## BaCrF6 (R-3m), AFM, alternating (10-11) planes
r2SCAN results
density: 4.554 g/cm³
mean nearest-neighbour (NN) spacing: 1.950 Å

## ScCuTe2 (R-3m)
r2SCAN results
density: 6.210 g/cm³
mean nearest-neighbour (NN) spacing: 2.876 Å
lattice parameter along the a axis: 4.107 Å
lattice constant c: 19.98 Å
average of the 6 shortest interatomic distances from the Cu site: 2.853 Å

## PbInAlF6 (P312)
r2SCAN results
density: 4.861 g/cm³
mean nearest-neighbour (NN) spacing: 1.996 Å
lattice parameter along the a axis: 5.915 Å
lattice constant c: 5.221 Å
average of the 6 shortest interatomic distances from the Pb site: 2.453 Å

## CaAu4In2Sn (R-3m)
PBEsol results
density: 11.72 g/cm³
mean nearest-neighbour (NN) spacing: 2.909 Å
lattice parameter along the a axis: 4.788 Å
lattice constant c: 25.19 Å
first-shell ⟨d⟩ at the Au site: 3.120 Å